Calculated properties

CaPt3O6 in Cmmm, Cl on O's site, site 8p at 0.21 0.37 0
functional: r2SCAN with HSE06 band edges
remark: further charges may be stable
unpaired electron count at charge +1: 0.00
unpaired electron count at charge 0: 1

Ti₃Ca₂O₈ in C2/m, Co_Ti, 2a (0, 0, 0)
functional: r2SCAN with HSE06 band edges
remark: further charges may be stable
unpaired electron count at charge +1: 2
unpaired electron count at charge 0: 1
unpaired electron count at charge -1: 0.00
unpaired electron count at charge -2: 3